With r2SCAN on r2SCAN+rVV10 geometries, we obtain for a surface Al atom (bonded to 9 Al, and to Cl and Ta of the adsorbate; 0.2 Å above the adsorbate-free surface's top heavy atom) beside intact adsorbed TaCl5 on bare Al(111) (coverage 0.91 per nm²) a Bader charge of Al (ground state) of 0.33 e and a Bader charge of Al (with the core hole, counting its charge) of -1.11 e.

Calculations on Ir<sub>i</sub> in alpha-Al<sub>2</sub>O<sub>3</sub> (R-3c) (charge +1, atom: Al with 4 O at 1.76 to 1.97 Å and 1 Ir at 2.20 Å, 2.2 Å from the defect) with DFT (r2SCAN) yield a Bader charge of Al (ground state) of 2.43 e and a change in the Bader charge of Al (from the perfect crystal) of -0.08 e.

With DFT (r2SCAN), we obtain for Al on N's site in wurtzite AlN (P63mc) (charge +4) (remark: metastable, as the same atoms form a lower defect) a Bader charge of Al (one atom 0.8 Å from the defect's centre) of 1.23 e, a Bader charge of Al (mean over 2 atoms 2.1 Å from the defect's centre) of 2.25 e, a Bader charge of N (mean over 2 atoms 2.4 Å from the defect's centre) of -2.47 e, a Bader charge of N (mean over 2 atoms 2.5 Å from the defect's centre) of -2.44 e, a Bader charge of Al (one atom 2.5 Å from the defect's centre) of 2.38 e and a Bader charge of Al (one atom 2.9 Å from the defect's centre) of 2.25 e.